{"formula": "Ti2VC3", "sg": "P4/mmm", "xc": "HSE06", "theoretical VBM–CBM gap [eV]": 0.00}
{"formula": "BaGa2O4", "sg": "P21", "case": "on the lattice of SrGa2O4", "xc": "DD-r²SCANH", "theoretical VBM–CBM gap [eV]": 6.66}